{"compound": "α-quartz O2Si", "space_group": "P3_221", "system": "Hg incorporated on the Si sublattice (Hg_Si), total spin moment of 0 μB in the 0 charge state and 1 μB in the -1 charge state, with a metastable structure in the 0 charge state", "method": "HISS + one-dimensional multiphonon theory with HSE06 coupling", "remark": "a lower electronic state was found; one vibration describes it poorly; other routes probably dominate; depends on where the coupling is taken; such values missed their lab check badly, and real capture can be far faster", "direct multiphonon hole capture cross-section at 300 K, charge state -1 [cm²]": 1.1e-19}
{"compound": "In-Ga-Zn oxide (amorphous, 5:1:3 metal atomic ratio)", "system": "O atom (bonded to 1 In and 3 Zn; 3.72 Å from the defect) at an O vacancy (charge +2; the missing O was bonded to 2 In, 1 Ga and 1 Zn; nearest metals In at 2.3 Å, In at 2.3 Å, Zn at 2.5 Å, Ga at 2.9 Å and In at 3.3 Å)", "method": "r2SCAN", "remark": "not checked against measurements; a learned potential made the glass; the structure isn't a minimum in HSE06; includes a lasting rearrangement of the glass; without the cell's charged background, about 0.2 eV higher per unit of positive charge; with the core hole its sign may differ", "O 1s BE shift (initial state only) vs. mean O BE of the defect-free film [eV]": 0.04, "initial-state O 1s core-level shift (CLS) from the same atom's binding energy in the pristine structure [eV]": -0.06}
{"compound": "one Hf atom on a perfect, vacancy-free 1H-WS2 ML sheet (freestanding)", "system": "transition state for permeation through the layer", "method": "r²SCAN+rVV10", "out-of-plane distance from the centre plane of the sheet [angstrom]": 0.51, "electrons lost by Hf according to Bader charge analysis [e]": 1.70, "Hf magnetic moment (Hirshfeld) [μB]": 0.04, "total magnetization [μB]": 0, "minimum Hf–S separation [angstrom]": 2.33, "minimum Hf–W separation [angstrom]": 2.54}
{"compound": "clean Si(100)-p(2×2) surface with asymmetric dimers", "system": "Si atom (bonded to 3 H and N) of intact adsorbed SiH3(NMe2), surface coverage 0.85 nm⁻²", "method": "PBEsol ΔSCF on r²SCAN+rVV10 geometries", "remark": "not checked against measurements; at best metastable, as a reacted form is lower", "core-level Si 2p3/2 binding-energy shift (relative to Si bonded to 3 H and N in gaseous SiH3(NMe2)) [eV]": -0.58}